First-principles data

[transition-state theory on optB88-vdW//r2SCAN+rVV10] amorphous SiO2 with 4.1 OH per nm², reaction O-[C4H12NSi]* + MoO2Cl2 → O-MoOCl2(O[C4H12NSi])* at a full inhibitor layer of bis(dimethylamino)dimethylsilane (bound by SiMe2(NMe2)2 + H* → SiC4H12N* + C2H7N; 2.1 per nm²), less one molecule per cell,, 1.45 nm² cell, gas at 10 Pa (remark: not checked against measurements; from a constrained structure, not a true saddle; one patch of a glass that a learned potential made; the reference layer relaxed to a lower form; the slab has a lower form; with estimated vibrations): log10 of the rate constant of the reaction from the adsorbed state in s⁻¹ (400 °C) = 1.2